Compound; Space group; System; Theory; Remark; Result
Bi4Nb2O11; P-1; -; DFT-r2SCAN; -; ΔE_f -2.01 eV/atom
Zr4N3; C2/m; -; DFT-r2SCAN; -; "per-axis rms displacement of Zr atoms from equilibrium at 0 K 0.032 Å; per-axis rms displacement of N atoms from equilibrium at 0 K 0.052 Å"
ZnScGaO4; R3m; holes; HSE06 + SOC; -; "S (600 K, doping 1e+18 cm⁻³) 769 μV K⁻¹; S (600 K, doping 1e+19 cm⁻³) 571 μV K⁻¹; S (600 K, doping 1e+20 cm⁻³) 373 μV K⁻¹; S (600 K, doping 1e+21 cm⁻³) 184 μV K⁻¹"
Ag3NbTe2Se2; Cmm2; -; r2SCAN+rVV10; -; "mean on-site force constant Φ_ii of Ag 75 N/m; mean on-site force constant Φ_ii of Nb 265 N/m; mean on-site force constant Φ_ii of Te 124 N/m; mean on-site force constant Φ_ii of Se 136 N/m"
RbLaO2; R-3m; -; DFT-r2SCAN; without LO-TO splitting; highest-frequency Γ mode without LO–TO splitting 418 1/cm
Ba2Zn2ClF7; P21/m; -; DFT-r2SCAN; -; "dimensionless Fröhlich coupling strength for electrons 4.76; electron-polaron binding energy E_b 174 meV; conduction-band polaron mass 1.9 mₑ; ⟨ħω_LO⟩ 34 meV"
KLaTe2; R-3m; -; r2SCAN and r2SCAN+rVV10; -; static relative permittivity 11.6
NiTaO4; I41md; at 600 K; r2SCAN+U; -; "upper cut-off frequency enclosing 50% of the integrated spectral thermal conductivity κ(ω) for 100 nm grains 79 1/cm; upper cut-off frequency enclosing 90% of the integrated spectral thermal conductivity κ(ω) for 100 nm grains 298 1/cm"
Sn2SeS3; Pm; n-type conduction; r2SCAN + SOC; -; "S (900 K, doping 1e+18 cm⁻³) -692 μV K⁻¹; S (900 K, doping 1e+19 cm⁻³) -497 μV K⁻¹; S (900 K, doping 1e+20 cm⁻³) -302 μV K⁻¹; S (900 K, doping 1e+21 cm⁻³) -124 μV K⁻¹"
Ba2BiVO6; Cmc21; n-type conduction; r2SCAN + SOC; -; "S (600 K, doping 1e+18 cm⁻³) -653 μV K⁻¹; S (600 K, doping 1e+19 cm⁻³) -455 μV K⁻¹; S (600 K, doping 1e+20 cm⁻³) -256 μV K⁻¹; S (600 K, doping 1e+21 cm⁻³) -52 μV K⁻¹"
AgVP2S6; P2/c; -; r2SCAN+rVV10 and PBEsol+U; -; static relative permittivity 13.7
BaAlH5; Pna21; -; DFT-r2SCAN; -; "Ba phonon band center 80 1/cm; Al phonon band center 294 1/cm; H phonon band center 1004 1/cm"